1. LaNiCu2Ga (Imm2, orthorhombic): r²SCAN volume per atom 17 Å3/atom
2. Au2InBi2 (P6_3/mmc, hexagonal): r2SCAN+rVV10 Au 5d partial density of states at the Fermi level per eV per Au atom 0.10, In 5s partial density of states at the Fermi level per eV per In atom 0.14, In 5p partial density of states at the Fermi level per eV per In atom 0.33, Bi 6s partial density of states at the Fermi level per eV per Bi atom 0.045, Bi 6p partial density of states at the Fermi level per eV per Bi atom 0.46
3. Li4V5O10 (P1): r2SCAN+U computed smallest direct band-gap energy Eg,dir 0.95 eV
4. Fe3Al2B2 (Cmmm): r²SCAN closest B–B contact distance 1.75 Å, Fe–B nearest-neighbor distance 2.12 Å, Al–B nearest-neighbor distance 2.32 Å, Fe–Al nearest-neighbor distance 2.50 Å
5. La2PdPtGe4 (Amm2, orthorhombic): r²SCAN number of electrons in occupied 5d states per Pt atom 8.9, DOS-weighted average of E − EF over occupied Pt 5d states -4.05 eV, number of electrons in occupied 4s states per Ge atom 1.4, DOS-weighted average of E − EF over occupied Ge 4s states -8.76 eV, number of electrons in occupied 4p states per Ge atom 2.7, DOS-weighted average of E − EF over occupied Ge 4p states -3.16 eV
6. YSnGe2 (P4/mmm): r²SCAN color coordinate L* 88, a* 2, b* (CIELAB color) 2, chroma in the CIE L*a*b* colour space 2
7. Cs3Pb2F7 (I4/mmm, tetragonal): r²SCAN E above hull 11 meV atom⁻¹, energy of cohesion 3.88 eV/atom, ρ 5.49 g/cm3, formation energy E_f calculated with spin–orbit coupling (SOC) -2.663 eV/atom
8. K2NpBr4Cl2 (C2/m, monoclinic): r2SCAN+U volume per atom 35 Å3/atom
9. LiMo6Cl13 (P-1): r2SCAN+SOC valence-band spin-splitting energy 0.00 meV, valence-band spin-splitting coefficient α 0.00 eV Å, magnitude of the conduction-band spin splitting 0.00 meV, spin-splitting strength α in the conduction band 0.00 eV Å
10. (C6H18N2)Cl2 (P-1, triclinic): r2SCAN+rVV10 principal component of the electric field gradient at the nitrogen site -3.17 ×10²¹ V/m², N-site field-gradient asymmetry parameter 0.27, N quadrupolar coupling constant CQ (absolute value) 1.57 MHz, highest N NQR frequency 1.28 MHz, principal component of the electric field gradient at the chlorine site 3.26 ×10²¹ V/m², Cl-site field-gradient asymmetry parameter 0.32
11. Hf2Pd9Pt (P4/mmm, tetragonal): r²SCAN bare intraband plasma frequency ħω_p 3.56 eV, minimum principal-axis bare plasma energy ħω_p,min 2.15 eV, lowest volume plasmon energy Ep 9.27 eV, percentage of solar radiation absorbed by an opaque slab 42 %, visible light transmittance of a 10 nm film 15 %, spectral extent of optical hyperbolicity 0.00 eV
12. Cs2AgPbF6 (Fm-3m, cubic): r²SCAN magnetic moment 0.0 μB/atom